Within PET-OMAD-S (machine-learned potential), W₂MoSi₆ (No. 21) is found to have a lowest optical phonon at the zone centre (negative if imaginary) of 145.1 cm⁻¹. GeSi5 (I-4m2) (at 2 GPa) was studied in DFT (PBEsol), where its lowest optical phonon at the zone centre (negative if imaginary) equals 103.7 cm⁻¹. Zn₂SeTe (No. 156) ([0001] axis strained by +3%, remaining dimensions unchanged) was studied in DFT (LDA), where its lowest optical phonon at the zone centre (negative if imaginary) equals 47.32 cm⁻¹. Within DFT (PBE), InBSF₄ (No. 216) (remark: doubtful) is found to have a lowest optical phonon at the zone centre (negative if imaginary) of -65.05 cm⁻¹. InBP₂ (No. 156) was studied in PET-MAD-S 1.6 (machine-learned potential), where its lowest optical phonon at the zone centre (negative if imaginary) equals 96.81 cm⁻¹. Ge₇Sn (No. 156) (under biaxial strain of -1.5% in the (0001) plane) was studied in GFN1-xTB (tight binding), where its lowest optical phonon at the zone centre (negative if imaginary) equals 29.35 cm⁻¹. low quartz (SiO₂) (uniaxial [11̄00] strain of +1%) was studied in non-SCC DFTB (tight binding), where its lowest optical phonon at the zone centre (negative if imaginary) equals 106.8 cm⁻¹. GaBP2 (P3m1) was studied in DFT (PBEsol), where its lowest optical phonon at the zone centre (negative if imaginary) equals 113.9 cm⁻¹. Within DFT (PBE), CuPt-ordered InGaSb2 (R3m) (-0.8% biaxial strain in the (0001) plane) is found to have a lowest optical phonon at the zone centre (negative if imaginary) of 35.71 cm⁻¹. B1 SrTe (under biaxial strain of -1.6% in the (001) plane) was studied in DFT (PBEsol), where its lowest optical phonon at the zone centre (negative if imaginary) equals 114.7 cm⁻¹. Within MACE-MPA-0+D3(BJ) (machine-learned potential), Hf₂SnSiO₈ (No. 119) is found to have a lowest optical phonon at the zone centre (negative if imaginary) of 58.02 cm⁻¹. Cr₂Fe₂C (No. 123) was studied in MACE-MPA-0 (machine-learned potential), where its lowest optical phonon at the zone centre (negative if imaginary) equals -26.09 cm⁻¹. Al₂Re (No. 164) was studied in RPBE, where its lowest optical phonon at the zone centre (negative if imaginary) equals 112.9 cm⁻¹. Within PET-OMat-S (machine-learned potential), Co₄InZn (No. 187) is found to have a lowest optical phonon at the zone centre (negative if imaginary) of -109.7 cm⁻¹. Ge3Si (C2/m) (-2% biaxial strain in the (001) plane) was studied in Tersoff (force field), where its lowest optical phonon at the zone centre (negative if imaginary) equals 112.4 cm⁻¹. Within DFT (r2SCAN), MgS (No. 186) is found to have a lowest optical phonon at the zone centre (negative if imaginary) of 36.73 cm⁻¹, a mean electronic relative permittivity of 3.760, a long-wavelength refractive index (mean over directions) of 1.939 and a birefringence (extraordinary less ordinary index) of 0.005. Experiment gives MgS (halite structure, Fm-3m) a refractive index of 2.27 (at 589 nm). Experiment gives MgS (rock-salt, Fm-3m) an electronic permittivity of 5.11. LiCuO (No. 139) was studied in DFT (PBE), where its lowest optical phonon at the zone centre (negative if imaginary) equals 93.30 cm⁻¹. Within DFT (r2SCAN), Sn₃HfO₈ (No. 65) is found to have a lowest optical phonon at the zone centre (negative if imaginary) of 106.1 cm⁻¹. zinc blende ZnS (under biaxial strain of +1% in the (111) plane) was studied in Stillinger-Weber (force field), where its lowest optical phonon at the zone centre (negative if imaginary) equals 467.4 cm⁻¹. MgSiN2 (P3m1) was studied in DFT (r2SCAN), where its lowest optical phonon at the zone centre (negative if imaginary) equals 219.2 cm⁻¹. Within PET-OMat-S (machine-learned potential), CrMoO₆ (No. 25) is found to have a lowest optical phonon at the zone centre (negative if imaginary) of -399.6 cm⁻¹. Sn₂CGe (No. 115) was studied in optB88-vdW, where its lowest optical phonon at the zone centre (negative if imaginary) equals 40.91 cm⁻¹. Ir₃PtNiSi₅ (No. 99) was studied in PET-OMat-S (machine-learned potential), where its lowest optical phonon at the zone centre (negative if imaginary) equals -48.93 cm⁻¹. Within MACE-MPA-0 (machine-learned potential), MnOsCoNi5 (Pmm2) is found to have a lowest optical phonon at the zone centre (negative if imaginary) of 122.3 cm⁻¹.